DFT results

Mn_3 adsorbed on pristine β-Si3N4(0001), best structure from the search, no reaction with the substrate
functional: rev-vdW-DF2
remark: the same calculation in r2SCAN+rVV10 missed its lab check; the surface is metastable, as it has a lower form
binding energy per atom against isolated adatoms (positive if bound): -0.32 eV
energy to detach one atom as an isolated adatom: 0.13 eV
binding energy per atom against free atoms (positive if bound): 3.93 eV

elementary step HCOOH* → HCOO* + H* on PF3-covered Rh(111) with 3.0 preadsorbed PF3 per nm², 1.01 nm² surface supercell
functional: r²SCAN+rVV10//rev-vdW-DF2
remark: the same calculation in rev-vdW-DF2 missed its lab check on clean surfaces' barriers; the slab's lower magnetic state isn't used
activation barrier from the adsorbed reactant: 0.44 eV
reverse activation barrier from the separately adsorbed products: 1.19 eV

bare tetragonal SrTiO3(001), TiO2-ended, ordered monolayer of the carboxylic acid C11H5F17O2 (R-COOH → RCOO* + H*, R = 1H,1H,2H,2H-perfluorodecyl, H* on a surface anion), molecules packed at 2.2 per nm², 2 to a cell
functional: rev-vdW-DF2
number of gauche bonds in the tails: 1 per cell
mean number of bonds to the surface: 2.5 per molecule
mean bond length from the molecule's O to the surface's Ti: 2.08 Å
bond length from the molecule's F to the surface's Ti: 2.39 Å

lead zirconate titanate 50/50 (Pb2ZrTiO6) (R3m), interstitial Fe
functional: DD-RSH-CAM
distance from the Fe atom to its nearest neighbour, O (charge +6): 1.80 Å
distance from the Fe atom to its nearest neighbour, O (charge +5): 1.79 Å
distance from the Fe atom to its nearest neighbour, O (charge +3): 1.91 Å
distance from the Fe atom to its nearest neighbour, O (charge +2): 2.01 Å
distance from the Fe atom to its nearest neighbour, O (charge 0): 1.95 Å

InGaZnO4 (P2/m), Li on Zn's site next to Mg on Zn's site, Ga and Zn ordered in rows, charge 0, spin 1/2, about C1 symmetry, nucleus: Ga with 4 O at 1.84 to 1.88 Å, 2.65 Å from the atom with the most spin
functional: DD-PBE0 on HSE06 geometries
remark: the isotropic part lacks core polarization
isotropic ⁶⁹Ga hyperfine coupling a: -32.2 MHz
axial ⁶⁹Ga hyperfine coupling b (A∥ = a + 2b): -0.32 MHz

HBr adsorbate on a clean GaP(110) substrate, coverage 0.80 × 10¹⁴ cm⁻², molecular state
functional: rev-vdW-DF2//r²SCAN+rVV10
remark: the same calculation in r2SCAN+rVV10 missed its lab check; at best metastable, as a reacted form is lower in r2SCAN+rVV10
adsorption energy (negative if bound): -0.36 eV

gas-phase ion-pair formation e⁻ + MnCp(CO)(OH2) → Mn(CO)(OH2)⁺ + Cp⁻ + e⁻
functional: ωB97M-V//ωB97X-D3(BJ)
remark: not checked against measurements; a ground state's spin is unsure
thermochemical threshold energy at 0 K: 7.09 eV

second transition state in the aqueous oxidation of the Si-Si bond of SiF-Si at a corner of a ten-atom cage cut from silicon and capped with H, as on a (111) face (a cluster model of silicon) by H2O2 with HCl, 3 further explicit waters, etchant at 1 mol/L, its parts already together, multistep oxidation; at this point: Si-O forms, Si-Si breaks, O-O breaks and H transfer
functional: ωB97M-V/SMD//B3LYP-D4
Si-Si Wiberg bond order (bond to the leaving group): 0.68
intrinsic atomic orbital charge on the central Si: 0.80 e
intrinsic atomic orbital charge on the leaving Si: 0.09 e